## trigonal PtZnSbO<sub>6</sub> (P-31c)
DFT-r2SCAN results
Drude plasma frequency: 1.47 eV
Fermi velocity v<sub>F</sub> (rms): 1.70 ×10⁵ m/s
ρλ: 41.0 ×10⁻¹⁶ Ω m²
ω<sub>p</sub>,min: 1.35 eV
ω<sub>p</sub>,max: 1.69 eV
resistivity–mean free path product along the best axis: 32.2 ×10⁻¹⁶ Ω m²

## tetragonal ordered InTe<sub>0.5</sub>Se<sub>0.5</sub> (I4<sub>1</sub>/amd)
r²SCAN+rVV10 results
Drude plasma frequency: 5.65 eV
Fermi velocity v<sub>F</sub> (rms): 8.63 ×10⁵ m/s
ρλ: 14.5 ×10⁻¹⁶ Ω m²
ω<sub>p</sub>,min: 5.41 eV
ω<sub>p</sub>,max: 6.10 eV
resistivity–mean free path product along the best axis: 13.5 ×10⁻¹⁶ Ω m²

## Sr8Ag2P (C2/m)
r²SCAN+rVV10 results
Drude plasma frequency: 1.51 eV
Fermi velocity v<sub>F</sub> (rms): 2.61 ×10⁵ m/s
ρλ: 61.7 ×10⁻¹⁶ Ω m²
ω<sub>p</sub>,min: 1.21 eV
ω<sub>p</sub>,max: 1.74 eV
resistivity–mean free path product along the best axis: 52.1 ×10⁻¹⁶ Ω m²

## Pd14AuIn (Amm2)
DFT-r2SCAN results
Drude plasma frequency: 4.14 eV
Fermi velocity v<sub>F</sub> (rms): 2.99 ×10⁵ m/s
ρλ: 10.7 ×10⁻¹⁶ Ω m²
ω<sub>p</sub>,min: 3.26 eV
ω<sub>p</sub>,max: 4.69 eV
resistivity–mean free path product along the best axis: 8.50 ×10⁻¹⁶ Ω m²

## tetragonal AlZnPt<sub>2</sub>Y (I-4m2)
DFT-r2SCAN results
Drude plasma frequency: 5.66 eV
Fermi velocity v<sub>F</sub> (rms): 7.11 ×10⁵ m/s
ρλ: 11.2 ×10⁻¹⁶ Ω m²
ω<sub>p</sub>,min: 4.82 eV
ω<sub>p</sub>,max: 6.03 eV
resistivity–mean free path product along the best axis: 9.72 ×10⁻¹⁶ Ω m²

## monoclinic AuAg<sub>2</sub>Ca<sub>2</sub> (C2/m)
DFT-r2SCAN results
Drude plasma frequency: 3.81 eV
Fermi velocity v<sub>F</sub> (rms): 5.82 ×10⁵ m/s
ρλ: 21.4 ×10⁻¹⁶ Ω m²
ω<sub>p</sub>,min: 3.67 eV
ω<sub>p</sub>,max: 3.91 eV
resistivity–mean free path product along the best axis: 19.6 ×10⁻¹⁶ Ω m²

## Sc4GeAsSe2 (P2/m)
DFT-r2SCAN results
Drude plasma frequency: 3.72 eV
Fermi velocity v<sub>F</sub> (rms): 6.54 ×10⁵ m/s
ρλ: 23.5 ×10⁻¹⁶ Ω m²
ω<sub>p</sub>,min: 3.60 eV
ω<sub>p</sub>,max: 3.79 eV
resistivity–mean free path product along the best axis: 22.7 ×10⁻¹⁶ Ω m²

## orthorhombic Ga<sub>2</sub>Mg<sub>4</sub>Y (Cmmm)
DFT-r2SCAN results
Drude plasma frequency: 5.23 eV
Fermi velocity v<sub>F</sub> (rms): 7.79 ×10⁵ m/s
ρλ: 14.8 ×10⁻¹⁶ Ω m²
ω<sub>p</sub>,min: 5.03 eV
ω<sub>p</sub>,max: 5.37 eV
resistivity–mean free path product along the best axis: 14.1 ×10⁻¹⁶ Ω m²